With PET-OMat-S (machine-learned potential), we obtain for cubic GdNiSb an aggregate compressional wave velocity V_P of 4.308 km s⁻¹, a polycrystalline shear wave velocity of 2.526 km s⁻¹ and a Debye temperature from elastic constants of 298.0 K.
With PBE, we obtain for ordered CuIn0.5Ga0.5O2 (P-3m1) (remark: doubtful) an ε(0) of 10.4.
Calculations on Cu3VO4 (I-42m) with r²SCAN+D3(BJ)-ATM (remark: doubtful: it includes the strain energy of another functional's geometry) yield a formation energy per atom of -1.34 eV/atom.
With PBEsol, we obtain for Cu2ClF (P4/mmm) a formation energy per atom of -0.51 eV/atom.